Computed values

When Ag_Se in free-standing monolayer 2H-WSe$_{2}$ is calculated with rev-vdW-DF2 (remark: such values missed their lab check), the transition level above valence band (+1/0) is 0.51 eV, the transition level below conduction band (+1/0) is 1.09 eV, the transition level relative to the vacuum level (+1/0) is -4.81 eV, the transition level above valence band (0/-1) is 1.49 eV, the transition level below conduction band (0/-1) is 0.11 eV and the transition level relative to the vacuum level (0/-1) is -3.82 eV.
When an aluminum dopant on a zirconium site in PZT 50/50 in #160 is calculated with DD-RSH-CAM (remark: a further charge may be stable; this method missed its lab check), the highest stable charge is 2 e and the lowest stable charge is -1 e.
We ran r2SCAN meta-GGA on a Zn atom (bonded to 3 O; to 4 O without the defect; 3.90 Å from the defect) at an O vacancy holding one H (charge -1; as H on metal; the missing O was bonded to 4 Zn; nearest metals Zn at 1.8 Å, Zn at 1.8 Å, Zn at 2.2 Å, Zn at 2.7 Å and Zn at 3.3 Å) in amorphous Ga-Zn oxide (Ga:Zn = 1:5) (remark: such values missed their lab check; a learned potential made the glass; metals trap two of the electrons, and in HSE06 such forms are almost never as stable as charge +1) and found that its quadrupole coupling C_Q of ⁶⁷Zn is 7.1 MHz and its field-gradient asymmetry η is 0.17.
We ran r2SCAN+rVV10 on a rutile TiO$_{2}$ supercell (12 formula units) with 2 Zn and 4 Ta substituting for Ti atoms (lowest arrangement found, stress-free, space group Cmm2, the ideal rutile cell's axes a ≤ b) (remark: this method missed its lab check; undoped rutile TiO2 comes out much too soft) and found that its soft-mode frequency along a is 165 cm-1, its soft-mode frequency along b is 165 cm-1, its soft-mode frequency along c is 129 cm-1, its soft-mode share of the ionic permittivity along a is 0.50, its soft-mode share of the ionic permittivity along b is 0.50 and its soft-mode share of the ionic permittivity along c is 0.16.
We ran ωB97M-V/C-PCM//B3LYP-D4 on the aqueous cleavage of the Si-H bond of Si(SiH3)(OH)2-H (a cluster model of silicon) by OH⁻ (3 further explicit waters, etchant at 1 mol/L, associative path) (remark: this method missed its lab check) and found that its Gibbs energy of the reactant complex relative to the separated reactants (25 °C) is -12.8 kJ/mol, its Gibbs energy of the first transition state relative to the separated reactants (Si-O forms, 25 °C) is 26.2 kJ/mol, its Gibbs energy of the first intermediate relative to the separated reactants (adduct, 25 °C) is 2.5 kJ/mol, its Gibbs energy of the second transition state relative to the separated reactants (Si-H breaks, 25 °C) is 24.9 kJ/mol, its Gibbs energy of the second intermediate relative to the separated reactants (with the bond broken and a new group on the center, 25 °C) is -4.9 kJ/mol and its Gibbs energy of the third transition state relative to the separated reactants (H transfer, 25 °C) is 1.6 kJ/mol.
When one Ni atom on free-standing monolayer 1H-MoSe2 with one Mo vacancy (at the transition state for passing through) is calculated with r2SCAN+rVV10, the deformation energy of the sheet is 0.12 eV.
When the gas-phase reaction AlH2(NHMe) → AlH2 + NHMe is calculated with ωB97M-V//PBE0-D3(BJ) (remark: not checked against measurements), the bond dissociation enthalpy at 298 K is 431.1 kJ/mol, the Gibbs energy of reaction at 298 K and 1 bar is 382 kJ/mol, the Gibbs energy of reaction at 500 K and 1 bar is 348 kJ/mol and the Gibbs energy of reaction at 700 K and 1 bar is 315 kJ/mol.
We ran HSE06 on r2SCAN geometries on an O atom (bonded to 4 Zn; 3.41 Å from the defect) at an O vacancy (charge +2; the missing O was bonded to 1 In, 2 Ga and 1 Zn; nearest metals In at 2.2 Å, Ga at 2.2 Å, Ga at 2.4 Å, Zn at 3.1 Å and Ga at 3.2 Å) in a-In–Ga–Zn–O with cation ratio In:Ga:Zn = 4:2:3 (remark: such values missed their lab check; a learned potential made the glass; the structure isn't a minimum in HSE06) and found that its quadrupole coupling C_Q of ¹⁷O is -2.24 MHz.